Simulation summary

Formula	Space group	Method	Calculated band gap [eV]
Ca2Bi2O7	Imma	G0W0 with spin-orbit coupling	2.18